IrMnTi4 (110) [No. 123], 8.5 Å thick film | MACE-MPA-0 (machine-learned potential) | surface energy 1.96 J m-2
Bi2AgPt (10-10) [No. 164], 11.5 Å thick film | r²SCAN | surface energy 0.62 J m-2
RhNi4 [I4/m], (110) surface, 7.9 Å film | LDA (remark: doubtful: it includes the strain energy of another functional's geometry) | surface energy 3.29 J m-2
B19 TiPd [Pmma], (100) surface, 11.3 Å film | GGA-PBEsol | surface energy 2.00 J m-2
WNb (110) [No. 129], 11.2 Å thick film | GGA-PBEsol | surface energy 3.74 J m-2
ordered Cd0.2Hg0.6Zn0.2Te (100) [No. 44], 4.5 Å thick film | PET-OMAD-S+D3(BJ) (machine-learned potential) | surface energy 0.39 J m-2
Ga2CoIr (110) [No. 123], 8.3 Å thick film | LDA (remark: doubtful: it includes the strain energy of another functional's geometry) | surface energy 1.95 J m-2
PdZrSc2 (110) [No. 123], 7.0 Å thick film | r²SCAN+SOC | surface energy 1.38 J m-2